First-principles data

HgSbP (P3m1, #156) was studied in r2SCAN+rVV10, where its DOS near E$_F$ (about ±0.2 eV) equals 0.141 states/eV per atom.
ordered SrRu$_2$GeAs$_{0.5}$P$_{0.5}$ (Amm2, #38) ((100) biaxial strain, ε$_∥$ = +2%, ε$_⊥$ = 0) was studied in AM05, where its strain energy equals 9.436 meV per atom and its ⟨σ$_∥$⟩ (tension positive) equals 3.994 GPa.